DFT results

r2SCAN run on GaN, Ge_{Ga}-Li_{Ga} pair, charge -1, atom: N with 1 Ge at 1.82 Å, 2 Ga at 1.92 Å and 1 Li at 2.09 Å, 1.8 Å from the defect finished: N Bader charge q (ground state) = -1.64 e, change in N Bader charge relative to the perfect crystal = -0.03 e
r2SCAN run on TaN(001)/amorphous HfO2/TaN(001) with an excess of 4.8 O atoms nm⁻², added N atom (bonded to 2 Ta at 1.87 to 2.00 Å and 1 Hf at 2.12 Å; 1.6 Å into the amorphous HfO2 from the electrode's outer plane) at interstitial N (1.6 Å into the amorphous HfO2 from the electrode's outer plane) in a stack (remark: one small model of the interface; the stack has a lower, rebuilt form; includes a wider rearrangement of the stack) finished: ground-state QTAIM charge of N = -1.47 e, screening charge (electrons gained) on the core-hole atom in bands within roughly 1 eV of EF = 0.00